Simulation summary

[MACE-MPA-0 (machine-learned potential)] Na2Nb2Se3Te (space group P3m1, no. 156): modulus of rigidity (Hill average) = 37.97 GPa, VRH-averaged elastic modulus E = 95.65 GPa, c11 = 141.0 GPa, c12 = 53.51 GPa, c13 = 29.17 GPa, c33 = 104.1 GPa
[PET-OMat-S (machine-learned potential)] AgCu3Pt2 (space group P4/mmm, no. 123): modulus of rigidity (Hill average) = 52.46 GPa, VRH-averaged elastic modulus E = 141.4 GPa, c11 = 235.3 GPa, c12 = 105.0 GPa, c13 = 139.0 GPa, c33 = 168.2 GPa
[PET-OMat-S (machine-learned potential)] BiCo3 (space group I4/mmm, no. 139): modulus of rigidity (Hill average) = 38.80 GPa, VRH-averaged elastic modulus E = 106.1 GPa, c11 = 190.2 GPa, c12 = 109.7 GPa, c13 = 110.0 GPa, c33 = 164.6 GPa
[SevenNet-0 (machine-learned potential)] N4NbTi2Zr (space group R3m, no. 160): modulus of rigidity (Hill average) = 95.35 GPa, VRH-averaged elastic modulus E = 255.7 GPa, c11 = 390.6 GPa, c12 = 190.6 GPa, c13 = 231.0 GPa, c33 = 328.8 GPa
[Buckingham (force field)] rutile TiO2 (space group P42/mnm): modulus of rigidity (Hill average) = 116.5 GPa, VRH-averaged elastic modulus E = 300.3 GPa, structural energy difference relative to the Pbcn form = -11.75 meV/atom, VRH Poisson's ratio = 0.289 [lab value: shear modulus 113.1 GPa (rutile), Young's modulus 293 GPa (rutile, isotropic average), Poisson's ratio 0.28 (296 K, purity 99.6%, sample density 4.01 g/cm3)]
[MACE-MPA-0 (machine-learned potential)] NbZrW2C4 (space group Imma), Imma order with 62% unlike pairs: modulus of rigidity (Hill average) = 173.5 GPa, VRH-averaged elastic modulus E = 447.3 GPa, frequency of the highest optical mode at Γ in the computed cell = 709.0 cm^-1, energy relative to the ordered P2/m structure = 62.71 meV/atom, VRH Poisson's ratio = 0.289, speed of sound (longitudinal, polycrystalline) = 7.269 km s⁻¹
[PET-OMat-S (machine-learned potential)] Ba2Zn7Tl (space group P-4m2): modulus of rigidity (Hill average) = 10.65 GPa, VRH-averaged elastic modulus E = 29.05 GPa, c11 = 52.26 GPa, c12 = 20.58 GPa, c13 = 33.58 GPa, c33 = 39.35 GPa
[PET-OMAD-S (machine-learned potential)] zirconium monotelluride (space group Fm-3m, no. 225): modulus of rigidity (Hill average) = 20.40 GPa, VRH-averaged elastic modulus E = 57.19 GPa, structural energy difference relative to the P-6m2 form = 445.0 meV/atom, VRH Poisson's ratio = 0.401
[MACE-MPA-0 (machine-learned potential)] CoMg5Ni2O8 (space group P4/mmm, no. 123) (remark: not the ground state): modulus of rigidity (Hill average) = 88.93 GPa, VRH-averaged elastic modulus E = 220.8 GPa, c11 = 237.9 GPa, c12 = 95.54 GPa, c13 = 93.83 GPa, c33 = 240.1 GPa
[MACE-MPA-0 (machine-learned potential)] Al8CoCu3 (space group C222, no. 21): modulus of rigidity (Hill average) = 40.74 GPa, VRH-averaged elastic modulus E = 108.9 GPa, VRH Poisson's ratio = 0.337, speed of sound (longitudinal, polycrystalline) = 6.119 km s⁻¹, polycrystalline shear wave velocity = 3.034 km s⁻¹, θD^el = 415.3 K
[PET-OMat-S (machine-learned potential)] Ag3Pt5 (space group Amm2, no. 38): modulus of rigidity (Hill average) = 50.80 GPa, VRH-averaged elastic modulus E = 138.7 GPa, VRH Poisson's ratio = 0.365, speed of sound (longitudinal, polycrystalline) = 3.794 km s⁻¹, polycrystalline shear wave velocity = 1.748 km s⁻¹, θD^el = 231.7 K
[PET-MAD-S 1.6 (machine-learned potential)] Ge2Pd6Sc (space group P-62m, no. 189): modulus of rigidity (Hill average) = 35.60 GPa, VRH-averaged elastic modulus E = 98.34 GPa, c11 = 192.0 GPa, c12 = 141.2 GPa, c13 = 108.9 GPa, c33 = 159.6 GPa